r2SCAN predicts that MoO6Re in Imma (under 4.5 GPa pressure) (remark: doubtful: two programs disagree under PBEsol) has an average distance from the Re site to its 5 nearest neighbors of 1.847 Å.